[DFT-r2SCAN] monoclinic Mo2 V7 (space group C2/m), P = 6 GPa: maximum distance from V to its first-shell neighbors = 3.022 Å, (V − V_0)/V_0 = -2.668 %
[DFT-r2SCAN] monoclinic Ca1 O6 V2 (space group C2/m), under biaxial strain of +2.4% in the (001) plane: maximum distance from V to its first-shell neighbors = 1.955 Å, strain along the (001) plane normal = -1.946 %